chalcopyrite MgSiN2 (space group I-42d), at 5 GPa by DFT (PBE) => lowest zone-center optical phonon frequency (negative if imaginary) 298.4 1/cm, mean electronic dielectric constant ε_∞ 4.409
orthorhombic Pt₅Ni₃ (space group Cmm2, No. 35), under biaxial strain of +2% in the (100) plane, other dimensions fixed by MACE-MPA-0 (machine-learned potential) => E_strained − E_unstrained 16.76 meV atom⁻¹, ⟨σ_∥⟩ (tension positive) 9.000 GPa
orthorhombic V₂TaMoO₈ (space group Cmmm, No. 65) by DFT-LDA => DOS near E_F (about ±0.4 eV) 0.624 states/eV per atom, DOS spin polarization near E_F 43.36 %, largest local magnetic moment (spin contribution) 1.265 μ_B
rhombohedral HgSiAsBi (space group R3m, No. 160) by DFT (PBE) => mean atomic volume 30.1 Å³ per atom